{"compound": "hexagonal Al3NP2", "space_group": "P6_3mc", "system": "at 2.5 GPa", "method": "PET-OMAD-S (machine-learned potential)", "volume per atom [Å³ per atom]": 16.4}